Crystal; Space group; Case; Method; Remark; Result
Ta(CH3)3 adsorbed on N-terminated ε-TaN(10-11); -; -; rev-vdW-DF2; -; "minimum bond length from adsorbed-species tantalum to surface nitrogen 2.17 Å; shortest Ta-Ta bond length at the adsorbate/surface interface 2.73 Å; minimum bond length from adsorbed-species carbon to surface tantalum 2.37 Å; minimum bond length from adsorbed-species hydrogen to surface tantalum 2.15 Å; max. Ta-C bond length (adsorbate) 2.30 Å; internal C-H bond length of the adsorbate 1.15 Å"
H₂ on Si-precovered Mo(321) (16.2 Si/nm²); -; 1.11 nm² cell; RPBE//rev-vdW-DF2; the same calculation in rev-vdW-DF2 missed its lab check on clean surfaces; adsorption energy (negative values indicate binding) 0.04 eV
titanium silicide TiSi; Pnma, No. 62; free-standing [010] nanowire (d = 0.45 nm), 4 atoms per repeat, as Ti2Si2; RPBE on rescaled r2SCAN geometries; a lower magnetic state may have been missed; "largest atomic moment, m_max 1.12 Bohr magnetons; minimum atomic magnetic moment m_min (negative when opposite to the largest moment) 0.00 Bohr magnetons; sum of local magnetic moments per 4-atom cell 2.24 Bohr magnetons"
rutile TiO₂ with 1 Ti replaced by Al and 1 O by F in a supercell of 8 formula units; -; lowest arrangement found, (101) film clamped to the lattice of IrO2, space group P1; r2SCAN+rVV10; "not checked against measurements; for one orientation of the dopants"; "effective number of nearest neighbors around Ti 5.7; maximum Ti displacement from the ideal position 0.21 Å; maximum O displacement from the ideal position 0.09 Å; maximum F displacement from the ideal position 0.11 Å"